DFT results

## alpha-tin(II) oxide
optB88-vdW results
calculated energy gap: 0.5 eV
lab value: band gap = 0.7 eV

## Co4GaGe3 (#146)
DFT-LDA results
net magnetization: 0.1 μB per atom

## SnGeSi6 (Amm2), +1.6% uniaxial strain along [010]
r²SCAN results
maximum distance from Sn to its first-shell neighbors: 2.550 Å
average transverse strain: -0.332 %

## ordered Ga0.5Al0.5Sb0.75As0.25 (#160)
GGA-PBE results
cell length a: 4.328 Å
cell length c: 42.23 Å
mass density: 4.608 g cm⁻³
average nearest-neighbor distance: 2.613 Å

## ordered InTe0.5S0.5 (#46), biaxially strained by -1.2% in the (001) plane
GGA-PBEsol results
maximum distance from Te to its first-shell neighbors: 2.817 Å
ε_⊥ (normal to the (001) plane): 0.991 %

## PdBr2, sheet, on the lattice of NiBr2
SevenNet-0 (machine-learned potential) results
remark: without LO-TO splitting
highest Γ-point phonon frequency: 123 cm-1

## TbMn2Cu2Al8 (#12)
GGA-PBE results
E_f: -0.3 eV atom⁻¹

## Be3ZnO4 (#38), [010] axis strained by +2.25%, remaining dimensions unchanged
MACE-MPA-0 (machine-learned potential) results
ΔE vs. the undeformed cell: 3.424 meV per atom
uniaxial tensile stress (negative in compression): 5.587 GPa

## In2CrO6 (#162), [0001] axis strained by +3%, remaining dimensions unchanged
GGA-PBEsol results
ΔE vs. the undeformed cell: 7.656 meV per atom
uniaxial tensile stress (negative in compression): 7.687 GPa

## rock-salt YSe (Fm-3m), -1% biaxial strain in the (001) plane
GGA-PBE results
DOS within ~0.2 eV of E_F: 0.509 states/eV per atom
mean carrier speed at the Fermi energy: 8.218 10⁵ m/s
ΔE vs. the undeformed cell: 3.225 meV per atom
avg. in-plane stress (+ = tension): -2.187 GPa

## Cu3S2Se (#187), -2.4% uniaxial strain parallel to [0001]
DFT-LDA results
V/N: 17 Å³ per atom

## ordered Si0.5Ge0.5 (#186), biaxially strained by -3% in the (11-20) plane
GFN1-xTB (tight binding) results
lowest Γ-point phonon frequency excluding acoustic modes (imaginary reported as negative): 43.58 cm-1

## HfWC (#156)
r²SCAN results
second-order elastic constant C13: 140.1 GPa
second-order elastic constant C33: 500.8 GPa
second-order elastic constant C44: 125.0 GPa
Poisson's ratio (Hill): 0.282
polycrystalline longitudinal elastic wave velocity v_l: 5.357 km/s
polycrystalline transverse sound velocity: 2.950 km/s

## Ta3TiSi4 (Pm-3m)
rSCAN results
DOS within ~0.2 eV of E_F: 0.545 states/eV per atom

## magnesium metasilicate (#12), biaxially strained by -3% in the (100) plane
DFT-LDA results
cell length a: 12.66 Å
length of lattice vector b: 2.797 Å
cell length c: 5.402 Å
mass density: 3.532 g cm⁻³
average nearest-neighbor distance: 1.674 Å
smallest first-neighbour distance of silicon: 1.579 Å
lab value: unstrained MgSiO3 (phase not stated): density = 3.19 g/cm³ (monoclinic)

## HfTaAlC (P-3m1), P-3m1 order with 17% unlike pairs
GGA-PBEsol results
DOS within ~0.4 eV of E_F: 0.303 states/eV per atom